{"compound": "cubic V3Zn(100) surface", "space_group": "#223", "method": "r²SCAN", "surface energy per unit area [J m⁻²]": 2.3}